r2SCAN meta-GGA predicts that intermetallic TiTa2Mo4 in C2/m, #12 has a formation enthalpy of -0.10 eV atom⁻¹.